First-principles data

Compound	Case	Method	Remark	(+2/0) charge transition level above the VBM of 4H-SiC [eV]
near-interface C vacancy, SiO2 on the polar faces of 4H SiC, model no. 3	in 4H-SiC, 0.7 Å from interface 2 on the C face (000-1) facing SiO2, bonded to 4 Si	r2SCAN	one site in one model; the defect moves or rebonds away from this site; includes a wider rearrangement of the stack; not converged with the cell's size; the same calculation in HSE06 missed its lab check	0.58